DFT results

[Ni(C2H8N2)3]²⁺ in aqueous solution, octahedral, triplet, ligand bound by 6 amine N; ligand, in any protonation state: ethylenediamine by ωB97M-V/SMD//B3LYP-D4 with no outer waters → Ni IAO atomic charge 1.27 e, mean intrinsic atomic orbital charge per ethylenediamine ligand 0.24 e, maximum hydrogen IAO charge 0.322 e, Ni spin population 1.68